First-principles data

compound, space group, system, theory, remark, diffusion barrier [eV]
Ag (metallic silver), "Fm-3m, cubic", "F interstitial migration, path: the lowest for long-range travel", RPBE, a doubtful electronic state, 0.21
rutile SnO2, P42/mnm, "N migration by the vacancy mechanism, path: the lowest for long-range travel along one line, on O's site, paired with a vacancy of O, charge +1", DFT-HSE06, not checked against measurements, 2.12